First-principles data

Crystal  Symmetry  Functional  Remark  Result  lab value
Ta₄Te₅Se₃  Cm  HSE06+D3(BJ)  -  volume 22.9 Å³ per atom  -
L21 TiCo₂Al  -  rVV10  -  volume 12.5 Å³ per atom  -
ZrVC  C2/m  r2SCAN+SOC  -  density of states within about 0.2 eV of the Fermi level 0.646 states/eV per atom  -
Y₂Co₂RhPb  C2/m  DFT-PBEsol  without LO-TO splitting  highest zone-center phonon frequency 273 cm⁻¹  -
chalcopyrite LiInTe₂  -  HISS+SOC  -  calculated band gap 2.25 eV  band gap = 1.46 eV (chalcopyrite)
CrRh₅  Cmmm  DFT-PBEsol  -  longitudinal speed of sound in a polycrystal 6.564 km/s; transverse speed of sound in a polycrystal 3.814 km/s; elastic Debye temperature 533.3 K  -
WMoS₃Se  P3m1  rev-vdW-DF2  -  calculated smallest direct gap 1.081 eV  -
MgCd₃Zn₃Se₇  R3m  r2SCAN+D4  -  hole mass (harmonic mean over directions) 0.345 m_e  -